We ran PBEsol on V_Sn× in SrSnS2F (P4/nmm, tetragonal) (40-atom cell, from the pure elements) (remark: doubtful) and found that its formation energy is 2.54 eV.
We ran BEEF-vdW on a (1 0 1)-oriented surface of magnesium tin antimonide Mg4SnSb (P4/mmm, tetragonal) (7.8 Å film) and found that its DOS within ~0.2 eV of E_F is 0.222 states/eV per atom.
When Au_Ir in Ir-Ag-Cu-Al compound IrAg2CuAl4 (P3m1, trigonal) (1 in 4) is calculated with vdW-DF (remark: doubtful: it includes the strain energy of another functional's geometry), the energy of substitution is 1.11 eV.
We ran r2SCAN on Ir6Sn2GeB6 (Fmmm, orthorhombic) and found that its formation energy per atom is -0.08 eV atom⁻¹.
When Pt substituting for Co in CoSn2 (I4/mcm) (1 in 8) is calculated with PET-OMat-S (machine-learned potential), the energy of substitution is -0.87 eV.
When a neutral Na vacancy (site 3 of 4) in Na4TiO4 (P-1) (36-atom cell, from the pure elements) is calculated with r²SCAN+rVV10 (remark: doubtful: it includes the strain energy of another functional's geometry), the formation energy is 4.45 eV.
We ran HSE12s on Sb_Ag (site 1 of 2) in 4H-silver (P63/mmc, hexagonal) (1 in 36) and found that its DOS within ~0.4 eV of E_F is 0.250 states/eV per atom.
We ran PET-OMAD-S (machine-learned potential) on N_As in B4PAsSb2 (Pmm2, orthorhombic) (1 in 8) and found that its energy of substitution is 1.02 eV.